Calculated properties

Task: estimate the r2SCAN meta-GGA result for Li2HAsS4 (P1) (on the lattice of Li2HPS4) (remark: doubtful).
Answer: mean electron mass 1.03 m_e